According to LDA, substitutional sodium on the copper site in anti-ReO3 copper(I) nitride (site fraction 1/24) (remark: doubtful: it includes the strain energy of another functional's geometry) has a substitution energy of -0.35 eV.
At the MS0 level, substitutional palladium on the rhodium site in RhScLiSb (F-43m) (site fraction 1/8) (remark: doubtful: it includes the strain energy of another functional's geometry) shows a substitution energy of 0.98 eV.
At the r²SCAN level, substitutional tantalum on the plutonium site in PuSrO4 (R-3m) (site fraction 1/4) (remark: doubtful: the cell isn't fully relaxed) shows a substitution energy of 0.34 eV.
According to r²SCAN, substitutional magnesium on the niobium site (12-fold site) in Nb3B2 (P4/mbm) (site fraction 1/18) has a substitution energy of 1.51 eV.
At the vdW-DF level, substitutional antimony on the tungsten site in barium tungstate (BaWO4) (C2/c) (site fraction 1/4) (remark: doubtful: it includes the strain energy of another functional's geometry) shows a substitution energy of 7.90 eV.
According to AM05, substitutional tin on the silicon site in HfBeSi (P63/mmc) (site fraction 1/24) (remark: doubtful: it includes the strain energy of another functional's geometry) has a substitution energy of 2.09 eV.
According to PBEsol, substitutional scandium on the calcium site (6-fold site) in Cu2Ca3 (P4/mbm) (site fraction 1/18) has a substitution energy of 0.21 eV.
At the r2SCAN+rVV10 level, Sb substituting for As in chalcopyrite ZnSiAs2 (I-42d) (1 in 16) shows a substitution energy of 0.78 eV.
According to PET-OMAD-S (machine-learned potential), substitutional nitrogen on the carbon site (site 1 of 3) in GeSi12C3 (Cm) (site fraction 1/6) has a substitution energy of -1.04 eV.
At the PBEsol level, substitutional indium on the palladium site (site 2 of 2) in Pd3PtTe8 (P-3m1) (site fraction 1/9) shows a substitution energy of 0.67 eV.
According to MACE-MPA-0 (machine-learned potential), Cl substituting for S (site 1 of 4) in CsCrP2S7 (C2) (1 in 28) has a substitution energy of -0.01 eV.
According to PET-OMAD-S (machine-learned potential), Cd substituting for Ga in Y3GaO (Cmcm) (1 in 6) has a substitution energy of 0.87 eV.